Simulation summary

W4C3Si5 (space group #8) by DFT (PBE) → density of states within about 0.4 eV of the Fermi level 0.288 states/eV per atom
In3B3N5As (space group #156) by rev-vdW-DF2 → density of states within about 0.4 eV of the Fermi level 0.174 states/eV per atom
VTa2C3 (space group P-3m1) by WC+SOC → density of states within about 0.4 eV of the Fermi level 0.405 states/eV per atom
GaVC2 (space group #156), (0001) plane strained biaxially by +2%, remaining dimensions unchanged by DFT (PBE) (remark: doubtful: the average over energy may be far from the value at the Fermi level itself, and can even change the other way) → density of states within about 0.4 eV of the Fermi level 0.362 states/eV per atom
Ti2IrNiSi2 (space group Pmn21), +1.5% biaxial strain in the (100) plane by DFT (PBEsol) → density of states within about 0.4 eV of the Fermi level 0.651 states/eV per atom, energy relative to the unstrained cell 5.387 meV/atom, mean in-plane stress, positive in tension 4.268 GPa
TaWMo2Si8 (space group Cmm2), at 6 GPa by r2SCAN+rVV10 → density of states within about 0.4 eV of the Fermi level 0.218 states/eV per atom
Ga3O4 (space group #227), at the lattice parameters of Co3O4 by DFT-LDA → density of states within about 0.4 eV of the Fermi level 0.202 states/eV per atom
VTi3Si8 (space group #38) by optB86b-vdW → density of states within about 0.4 eV of the Fermi level 0.399 states/eV per atom